Computed values

formula; symmetry; system; theory; remark; result
AuAl2; Fm-3m; Be on Al's site, rich limits set by the pure elements or spontaneous vacancies, ignoring other compounds; optB86b-vdW on r2SCAN geometries; not checked against measurements; "dissolution energy of Be from bulk Be (Au-rich) 0.22 eV; dissolution energy of Be from bulk Be (Al-rich) 0.88 eV"
Ni(tmeda)Cl2 adsorbed on Ni/Si-terminated NiSi(111) precovered with 3.9 I per nm²; -; 1.54 nm² cell, tmeda: tetramethylethylenediamine; RPBE//rev-vdW-DF2; "the same calculation in rev-vdW-DF2 missed its lab check on clean surfaces; it may split as it lands; may be bound too weakly, as this method favours another spin; it binds differently on the clean surface"; change in adsorbate binding energy from the clean surface (positive = weakened, negative = strengthened) 0.95 eV
amorphous Ga-Zn mixed oxide with a molar Ga-to-Zn ratio of 2:1; -; "Ga atom (bonded to 4 O; 3.81 Å from the defect) at an O vacancy holding one H (charge +1; as H on metal; the missing O was bonded to 2 Ga and 1 Zn; nearest metals Ga at 2.1 Å, Zn at 2.4 Å, Ga at 2.5 Å, Ga at 2.6 Å and Zn at 3.2 Å)"; LAK on r2SCAN geometries; "such values missed their lab check; a learned potential made the glass"; nuclear quadrupole coupling constant C_Q of ⁷¹Ga 28.3 MHz
HCHO* → HCO* + H* on EtCp-precovered Mo(110) (2.3 EtCp/nm²); -; 1.75 nm² surface supercell; harmonic transition-state theory on RPBE//rev-vdW-DF2; -; "log10 of the forward rate constant in s⁻¹ at 200 °C 8.5; log10 of the forward rate constant in s⁻¹ at 300 °C 9.3; log10 of the forward rate constant in s⁻¹ at 400 °C 9.9; log10 of the reverse rate constant in s⁻¹ at 300 °C, per site at unit coverages 7.6"